We ran r2SCAN+rVV10//rev-vdW-DF2 on CHCHCHCHCHCO* dissociation to CCHCHCHCHCO* + H* at the (111) surface of rhodium (remark: not checked against measurements; the slab's lower magnetic state isn't used) and found that its Δ$_{r}$E for separately adsorbed species is -0.30 eV.
When an O atom (bonded to 1 In and 3 Zn; 3.90 Å from the defect) at interstitial H (charge -1; as H on metal; nearest metals Zn at 1.7 Å, In at 1.9 Å, Zn at 2.6 Å, Zn at 2.8 Å and Zn at 3.2 Å) in amorphous ternary oxide containing indium and zinc in a mole ratio of 1 to 3 is calculated with LAK on r2SCAN geometries (remark: such values missed their lab check; a learned potential made the glass; usually not the lowest form at this charge), the C_Q(¹⁷O) is 1.49 MHz.
We ran detailed balance with unit sticking on rev-vdW-DF2 on Al(Me-amd)(CH3)2 adsorbed on Al-terminated RuAl(100) (Me-amd: N,N'-dimethylacetamidinate) (remark: this method missed its lab check on binding energies) and found that its log10 of the desorption rate constant in s⁻¹ at 200 °C is 3.2, its log10 of the desorption rate constant in s⁻¹ at 300 °C is 6.6 and its log10 of the desorption rate constant in s⁻¹ at 400 °C is 9.0.
We ran binary-encounter-Bethe (BEB) theory on Hartree-Fock orbitals with an ωB97M-V threshold on gaseous H2CN (name: methaniminyl radical) (remark: not checked against measurements) and found that its electron-impact TICS at 100 eV is 3.94 Å², its electron-impact TICS at 200 eV is 3.23 Å², its electron-impact TICS at 500 eV is 1.94 Å² and its electron-impact TICS at 1000 eV is 1.18 Å².
We ran DFT (r2SCAN) on a molecule of O$_{2}$ occupying an interstice of an amorphous InGaZnO$_{4}$ network quenched at 3 kelvin per picosecond (at a site beside a void where it rests at charge 0 as a triplet O2 molecule, with O bonded to Zn at 2.25 Å, and O bonded to In at 2.52 Å) (remark: a learned potential made the glass; not checked against measurements, and a related check on crystals missed; one site in one model) and found that its (0/-2) defect level below the bottom of the conduction band is 0.47 eV, its (0/-1) defect level below the bottom of the conduction band is 0.70 eV and its (-1/-2) defect level below the bottom of the conduction band is 0.24 eV.
When an unsupported Ø 0.79 nm nanowire with [0001] axial orientation, made of palladium silicide (Pd$_{2}$Si) in P$\bar{6}$2m (longitudinal transport at 300 K, one 12-atom Pd$_{8}$Si$_{4}$ unit per period) is calculated with DFT (r2SCAN) (remark: not checked against measurements; very sensitive to the Fermi level), the ballistic conductance at E − E$_{F}$ = -0.2 eV is 2.45 G₀, the ballistic conductance at E − E$_{F}$ = -0.1 eV is 2.91 G₀, the ballistic conductance at E − E$_{F}$ = +0.1 eV is 1.40 G₀ and the ballistic conductance at E − E$_{F}$ = +0.2 eV is 1.02 G₀.
When SiCl$_{4}$ on C-type (bixbyite) In$_{2}$O$_{3}$(111) after fluorination to 3.4 bridging F per square nanometre (not dissociated, surface concentration 0.56E14 cm-2) is calculated with rev-vdW-DF2//r2SCAN+rVV10 (remark: not checked against measurements; at best metastable, as a reacted form is lower in r2SCAN+rVV10; a bond of the surface opens), the E$_{slab}$+ads − E$_{slab}$ − E$_{ads}$,free is -0.68 eV.
When the gas-phase insertion reaction of SiH$_{2}$ with Ti(CH$_{3}$)Cl$_{3}$ giving Ti(SiH$_{2}$CH$_{3}$)Cl$_{3}$ is calculated with PW6B95-D3(BJ)//ωB97X-D3(BJ) (remark: the same calculation in ωB97M-V missed its lab check on activation energies), the activation enthalpy at 298 K relative to the separated reactants on the singlet surface is -9.6 kJ/mol.